First-principles data

bare molybdenum(110) versus amorphous SiO2, OH coverage 4.1 nm⁻², initial uptake of tricarbonyl(trimethylenemethane)ruthenium after the inhibitor aniline (100 Pa; a full layer wherever it stays), precursor gas at 10 Pa by transition-state theory on rev-vdW-DF2//r2SCAN+rVV10 (no better than guessing on published processes) (remark: this method missed its lab check on sticking probabilities; first steps on ideal surfaces, not a film's selectivity; one patch of a glass that a learned potential made; the limits are for a further step that takes 1 s or no time; the reference surface relaxed to a lower form; the slab has a lower form; this approach missed its lab check on selectivity; uptake on Mo(110) is rough) -> lower limit of log10 of the uptake rate on Mo(110) over that on SiO2 (150 °C) -9.7, lower limit of log10 of the uptake rate on Mo(110) over that on SiO2 (250 °C) -10.7, lower limit of log10 of the uptake rate on Mo(110) over that on SiO2 (350 °C) -11.2, upper limit of log10 of the uptake rate on Mo(110) over that on SiO2 (150 °C) -7.1, upper limit of log10 of the uptake rate on Mo(110) over that on SiO2 (250 °C) -3.8, upper limit of log10 of the uptake rate on Mo(110) over that on SiO2 (350 °C) -1.3